Computed values

| compound | symmetry | case | functional | remark | result | experiment |
|---|---|---|---|---|---|---|
| BaLi4Sb2 | R-3m | - | PET-OMAD-S (machine-learned potential) | doubtful | average κ_L at 300 K 2.621 W/m-K; basal-plane (⊥ c) lattice thermal conductivity at T = 300 K 2.940 W/m-K; c-axis component of the lattice thermal conductivity tensor at 300 K 1.985 W/m-K; isotropic average of the lattice thermal conductivity tensor at 300 K in the absence of isotopic disorder 2.646 W/m-K | - |
| ordered Ge0.5Si0.5O2 | I41md | +2% uniaxial strain parallel to [110] | PET-OMat-S+D3(BJ) (machine-learned potential) | - | average κ_L at 300 K 24.91 W/m-K; basal-plane (⊥ c) lattice thermal conductivity at T = 300 K 20.67 W/m-K; c-axis component of the lattice thermal conductivity tensor at 300 K 33.40 W/m-K; isotropic average of the lattice thermal conductivity tensor at 300 K in the absence of isotopic disorder 25.61 W/m-K | - |
| SiSSe | Cmmm | under 2 GPa | rev-vdW-DF2 | doubtful | average κ_L at 300 K 8.441 W/m-K; isotropic average of the lattice thermal conductivity tensor at 300 K in the absence of isotopic disorder 8.854 W/m-K | - |
| PbB2Se4 | I422 | - | PET-OMat-S (machine-learned potential) | - | average κ_L at 300 K 2.501 W/m-K; basal-plane (⊥ c) lattice thermal conductivity at T = 300 K 0.573 W/m-K; c-axis component of the lattice thermal conductivity tensor at 300 K 6.356 W/m-K; isotropic average of the lattice thermal conductivity tensor at 300 K in the absence of isotopic disorder 2.688 W/m-K | - |
| GaSb | - | - | PBEsol | - | average κ_L at 300 K 32.04 W/m-K; isotropic average of the lattice thermal conductivity tensor at 300 K in the absence of isotopic disorder 32.91 W/m-K | thermal conductivity = 33 W/(m K) (zincblende, 298 K) |
| Cd3S2Te | I-4m2 | - | PET-OMat-S (machine-learned potential) | - | average κ_L at 300 K 4.395 W/m-K; basal-plane (⊥ c) lattice thermal conductivity at T = 300 K 4.984 W/m-K; isotropic average of the lattice thermal conductivity tensor at 300 K in the absence of isotopic disorder 4.480 W/m-K | - |
| ZrO2 | Pnma | - | PET-OMat-S+D3(BJ) (machine-learned potential) | - | average κ_L at 300 K 12.01 W/m-K; isotropic average of the lattice thermal conductivity tensor at 300 K in the absence of isotopic disorder 12.15 W/m-K | ZrO2 (phase not stated): thermal conductivity = 2 W/(m K) (typical value) |
| KYS2 | R3m | - | PET-OMAD-S (machine-learned potential) | - | average κ_L at 300 K 3.708 W/m-K; basal-plane (⊥ c) lattice thermal conductivity at T = 300 K 4.610 W/m-K; c-axis component of the lattice thermal conductivity tensor at 300 K 1.905 W/m-K; isotropic average of the lattice thermal conductivity tensor at 300 K in the absence of isotopic disorder 3.731 W/m-K | - |
| Al2GaN3 | P4/nmm | under 10 GPa | PET-OMAD-S (machine-learned potential) | - | average κ_L at 300 K 29.21 W/m-K; basal-plane (⊥ c) lattice thermal conductivity at T = 300 K 31.95 W/m-K; c-axis component of the lattice thermal conductivity tensor at 300 K 23.72 W/m-K; isotropic average of the lattice thermal conductivity tensor at 300 K in the absence of isotopic disorder 29.42 W/m-K | - |
| Ti3GeO8 | C222 | - | PBEsol | - | average κ_L at 300 K 11.42 W/m-K; isotropic average of the lattice thermal conductivity tensor at 300 K in the absence of isotopic disorder 11.49 W/m-K | - |
| ordered RbNa0.5Li0.5Se | P-4m2 | - | r2SCAN | - | average κ_L at 300 K 0.974 W/m-K; basal-plane (⊥ c) lattice thermal conductivity at T = 300 K 1.029 W/m-K; c-axis component of the lattice thermal conductivity tensor at 300 K 0.865 W/m-K; isotropic average of the lattice thermal conductivity tensor at 300 K in the absence of isotopic disorder 0.979 W/m-K | - |
| AlN | Fm-3m | - | PBEsol | - | average κ_L at 300 K 76.35 W/m-K; isotropic average of the lattice thermal conductivity tensor at 300 K in the absence of isotopic disorder 76.42 W/m-K | AlN (hexagonal, P63mc): thermal conductivity = 285 W/(m K) |